First-principles data

| Crystal | Symmetry | System | lab value | Theory | Result |
|---|---|---|---|---|---|
| spinel GeNi2O4 | - | under 4 GPa | GeNi2O4 (spinel, Fd-3m) at ambient pressure: a = 8.221 Å | hybrid DFT (HSE06) | cell parameter a 8.179 Å; calculated density 6.167 g/cm^3; ⟨d_NN⟩ 1.848 Å; shortest center-to-vertex distance in the Ni coordination polyhedron 2.046 Å; d_max from Ni to its first coordination shell 2.046 Å; relative volume variation -1.842 % |
| Pb3S2Se4Sn3 | C2 | biaxially strained by +1% in the (010) plane | - | DFT (r2SCAN) | cell parameter a 7.462 Å; b 12.87 Å; unit cell dimension c 7.459 Å; calculated density 6.681 g/cm^3; ⟨d_NN⟩ 2.871 Å; shortest center-to-vertex distance in the S coordination polyhedron 2.736 Å |